Computed values

BeZr6Cl12 (R-3), H interstitial | the study of a defect (r2SCAN+rVV10, against HSE06's band edges) | formation energy of the defect with the Fermi level at mid-gap, under growth conditions that favour it 1.09 eV